Formula; Symmetry; Case; Functional; Remark; Result
calcium copper platinum oxide (Ca7CuPt2O12); C2; at 300 K; DFT (r2SCAN); -; "frequency at which the normalised accumulated lattice thermal conductivity reaches 50% 62 cm^-1; frequency at which the normalised accumulated lattice thermal conductivity reaches 90% 169 cm^-1"
lanthanum tungsten oxide (La6WO12); R-3; at 300 K; DFT (r2SCAN); -; "a-axis κph within one 100 nm crystallite 2.4 W/(m K); phonon thermal conductivity in the b direction inside one 100 nm grain 2.4 W/(m K); intragranular κ_lat along the c axis (grain size 100 nm) 2.7 W/(m K)"
magnesium cadmium sulfide (MgCd2S3); Cmc21; -; DFT (r2SCAN); -; "NN Mg–S separation 2.44 angstrom; NN Cd–S separation 2.54 angstrom"
Sc3NiPd2 intermetallic; P4/mmm; -; DFT (r2SCAN); -; electrical resistivity at 300 K 12 uOhm cm
Pr2Ta2O7Cl2; C2/m; -; DFT (r2SCAN); -; "centre of the most intense infrared absorption band 217 cm^-1; intensity of the strongest IR band 3326 km/mol; sum of IR intensities 16182 km/mol; highest LO frequency of the IR-active modes 902 cm^-1"
Ba2AlTaO6; Fm-3m; -; DFT (r2SCAN); -; "one-dimensional rms displacement of Ba atoms at 0 K 0.032 angstrom; one-dimensional rms displacement of Al atoms at 0 K 0.045 angstrom; one-dimensional rms displacement of Ta atoms at 0 K 0.025 angstrom; one-dimensional rms displacement of O atoms at 0 K 0.053 angstrom"
BaPbSi2O6; Cmcm; holes; r2SCAN + SOC; -; "Seebeck coefficient α for a doping density of 1e+18/cm³ at 600 K 794 μV/K; Seebeck coefficient α for a doping density of 1e+19/cm³ at 600 K 596 μV/K; Seebeck coefficient α for a doping density of 1e+20/cm³ at 600 K 398 μV/K; Seebeck coefficient α for a doping density of 1e+21/cm³ at 600 K 203 μV/K"
AlSiTe; R-3m; Te 3d5/2 XPS peak; hybrid DFT (HSE06); -; EB referred to the valence-band maximum (VBM) 569.92 eV
calcium disulfate (CaS2O7); P-1; valence-band holes; HSE06 + SOC; The holes are so heavy that they may hop rather than move in bands, which the calculation assumes; "Seebeck coefficient α for a doping density of 1e+18/cm³ at 600 K 809 μV/K; Seebeck coefficient α for a doping density of 1e+19/cm³ at 600 K 610 μV/K; Seebeck coefficient α for a doping density of 1e+20/cm³ at 600 K 412 μV/K; Seebeck coefficient α for a doping density of 1e+21/cm³ at 600 K 215 μV/K"
τ-V2Co21B6; -; -; DFT (r2SCAN); -; "V-projected ⟨ωph⟩ 212 cm^-1; Co-projected ⟨ωph⟩ 229 cm^-1; B-projected ⟨ωph⟩ 529 cm^-1"
NdBi2O4I; P4/mmm; -; DFT (r2SCAN); -; "one-dimensional rms displacement of Nd atoms at 298 K 0.078 angstrom; one-dimensional rms displacement of Bi atoms at 298 K 0.079 angstrom; one-dimensional rms displacement of O atoms at 298 K 0.087 angstrom; one-dimensional rms displacement of I atoms at 298 K 0.120 angstrom"
CuCoPtS4; Imma; -; DFT (r2SCAN); -; "Cu-projected ⟨ωph⟩ 133 cm^-1; Co-projected ⟨ωph⟩ 257 cm^-1; Pt-projected ⟨ωph⟩ 157 cm^-1; S-projected ⟨ωph⟩ 313 cm^-1"